First-principles data

In-Sn-Bi compound In9SnBi2 (P4/mmm), neutral vacancy on the indium sublattice (VIn) (site 4 of 4), 24-atom cell
functional: hybrid DFT (HSE06)
electronic density of states near the Fermi level (within about 0.4 eV): 0.455 states/eV per atom

Ti-Ta-Pt compound TiTa5Pt2 (P-4m2), neutral hydrogen at an interstitial site (H_i), 32-atom cell
functional: DFT (PBEsol)
electronic density of states near the Fermi level (within about 0.4 eV): 0.838 states/eV per atom

MgRh2Si (P4/mmm), neutral Rh-on-Mg antisite, 32-atom cell
functional: DFT (PBEsol)
electronic density of states near the Fermi level (within about 0.4 eV): 0.374 states/eV per atom

tantalum palladium carbide (Ta2PdC) (R-3m)
functional: GAM
electronic density of states near the Fermi level (within about 0.4 eV): 0.558 states/eV per atom

copper germanium telluride (Cu2GeTe3) (Cc), neutral vacancy on the tellurium sublattice (VTe) (site 3 of 3), 36-atom cell
functional: hybrid DFT (HSE06)
electronic density of states near the Fermi level (within about 0.4 eV): 0.058 states/eV per atom

TiMo3Se8 (Pmm2), neutral Ti-on-Mo antisite (site 3 of 3), 48-atom cell
functional: r²SCAN+rVV10
electronic density of states near the Fermi level (within about 0.4 eV): 0.435 states/eV per atom

Zr-Ni-Sn compound Zr2Ni3Sn2 (R3m)
functional: DFT (r2SCAN)
electronic density of states near the Fermi level (within about 0.4 eV): 0.486 states/eV per atom

Sc-Rh-Ga compound Sc3RhGa2 (P4/mmm)
functional: DFT (PBEsol)
electronic density of states near the Fermi level (within about 0.4 eV): 0.502 states/eV per atom

Zr3SSe4Te (P3m1), phosphorus-on-sulfur substitution (PS), 1 in 4
functional: HISS
remark: doubtful: the average over energy may be far from the value at the Fermi level itself, and can even change the other way
electronic density of states near the Fermi level (within about 0.4 eV): 0.062 states/eV per atom

Nb3S2 (I4/mmm)
functional: vdW-DF-C09
electronic density of states near the Fermi level (within about 0.4 eV): 0.556 states/eV per atom

TiAu4 (C2/m), Pd substituting for Ti, 1 in 6
functional: HSE03
electronic density of states near the Fermi level (within about 0.4 eV): 0.335 states/eV per atom

Fe-Pt-Mn-Ni compound Fe3Pt6MnNi2 (C2/m)
functional: DFT (LDA)
remark: not the ground state
electronic density of states near the Fermi level (within about 0.4 eV): 1.056 states/eV per atom
degree of spin polarisation around EF: -42.01 %
largest atomic spin magnetic moment: 3.503 Bohr magnetons

Fe-Co compound Fe5Co3 (P4/mmm), neutral vacancy on the cobalt sublattice (VCo) (site 1 of 2), 32-atom cell
functional: r²SCAN+rVV10
electronic density of states near the Fermi level (within about 0.4 eV): 0.371 states/eV per atom
degree of spin polarisation around EF: -30.20 %
M_tot per cell: 75.23 Bohr magnetons
largest atomic spin magnetic moment: 3.043 Bohr magnetons

Ni3Sb2As2 (P21/c)
functional: DFT (LDA)
electronic density of states near the Fermi level (within about 0.4 eV): 0.526 states/eV per atom

lanthanum iridium antimonide (La5Ir2Sb) (Fmmm), indium-on-antimony substitution (InSb), 1 in 4
functional: DFT (r2SCAN)
electronic density of states near the Fermi level (within about 0.4 eV): 0.893 states/eV per atom

scandium silver germanide (Sc3Ag4Ge2) (P31m), neutral vacancy on the germanium sublattice (VGe), 27-atom cell
functional: HSEsol
electronic density of states near the Fermi level (within about 0.4 eV): 0.388 states/eV per atom

Ta3C2N (Ama2)
functional: OFR2
electronic density of states near the Fermi level (within about 0.4 eV): 0.441 states/eV per atom

PdV2Te6, Ir substituting for V in a sheet, 1 in 6
functional: DFT (PBEsol)
electronic density of states near the Fermi level (within about 0.4 eV): 0.595 states/eV per atom
degree of spin polarisation around EF: -5.32 %
M_tot per cell: 1.946 Bohr magnetons
largest atomic spin magnetic moment: 0.738 Bohr magnetons

V4PS8 (F-43m), neutral vacancy on the sulfur sublattice (v_S) (4-fold site), 26-atom cell
functional: DFT (LDA)
electronic density of states near the Fermi level (within about 0.4 eV): 0.652 states/eV per atom
degree of spin polarisation around EF: 0.95 %
M_tot per cell: 2.306 Bohr magnetons
largest atomic spin magnetic moment: 0.545 Bohr magnetons

Sc4SeS2 (R-3m), neutral vacancy on the sulfur sublattice (VS), 28-atom cell
functional: v2-sregTM
electronic density of states near the Fermi level (within about 0.4 eV): 0.683 states/eV per atom

iridium nickel germanide (IrNi3Ge2) (Pmc21), neutral vacancy on the nickel sublattice (VNi) (4-fold site), 24-atom cell
functional: DFT (r2SCAN)
electronic density of states near the Fermi level (within about 0.4 eV): 0.415 states/eV per atom

niobium tin sulfide (Nb6SnS8) (P-3)
functional: vdW-DF3-opt2
electronic density of states near the Fermi level (within about 0.4 eV): 0.343 states/eV per atom

Mn-Pd-Ni compound MnPd6Ni (P4/mmm)
functional: vdW-DF-cx
electronic density of states near the Fermi level (within about 0.4 eV): 1.337 states/eV per atom
degree of spin polarisation around EF: -20.68 %
largest atomic spin magnetic moment: 3.865 Bohr magnetons

calcium platinum nickel nitride (Ca2PtNiN) (P4/mmm), palladium-on-platinum substitution (PdPt), 1 in 6
functional: SG4
electronic density of states near the Fermi level (within about 0.4 eV): 0.405 states/eV per atom

titanium zirconium carbide (Ti4Zr2C5) (C2/m), niobium-on-zirconium substitution (NbZr), 1 in 6
functional: DFT (r2SCAN)
electronic density of states near the Fermi level (within about 0.4 eV): 0.455 states/eV per atom

filled skutterudite SrRu4Sb12, gallium-on-antimony substitution (GaSb), 1 in 24
functional: BEEF-vdW
electronic density of states near the Fermi level (within about 0.4 eV): 0.454 states/eV per atom

GaGeSb (P-3m1), neutral antisite antimony on the germanium sublattice (SbGe), 24-atom cell
functional: HSE12
electronic density of states near the Fermi level (within about 0.4 eV): 0.142 states/eV per atom

Zr2VCo2Cu (C2/m)
functional: AM05
electronic density of states near the Fermi level (within about 0.4 eV): 1.091 states/eV per atom
enthalpy of mixing ΔH_mix from the R-3m end members Zr2VCo3 and Zr2VCu3: 23.57 meV atom⁻¹

Zr2RhPt3Si4 (P-4m2), Sc substituting for Zr, 1 in 8
functional: hybrid DFT (HSE06)
electronic density of states near the Fermi level (within about 0.4 eV): 0.178 states/eV per atom

Ca3ZnAl3Ge2 (P-62m), neutral Zn-on-Ge antisite, 27-atom cell
functional: WC
electronic density of states near the Fermi level (within about 0.4 eV): 0.339 states/eV per atom

Mg-Y-Ni compound MgY2Ni (P4/mmm), aluminum-on-nickel substitution (AlNi), 12.5% Al
functional: DFT (PBEsol)
electronic density of states near the Fermi level (within about 0.4 eV): 0.788 states/eV per atom

barium palladium phosphide (BaPd2P4) (I4/mmm)
functional: DFT (PBEsol)
electronic density of states near the Fermi level (within about 0.4 eV): 0.293 states/eV per atom